Q: What does HSEsol give for B on Si's site next to interstitial H in Si2N2O [Cmc21] (in its lowest form at each charge) (remark: the supercell may bias an open shell's anisotropy; not checked against measurements)?
A: The lowest of the three principal elastic dipole components, charge +1, Fermi level pinned to the VBM (positive = lattice dilation) is -14.9 eV, the intermediate principal value of the elastic dipole tensor (positive = expansive) for charge state +1, Fermi level at the VBM is -10.8 eV and the elastic dipole tensor, max. principal value (q = +1, EF at VBM, > 0 for expansion) is -8.3 eV.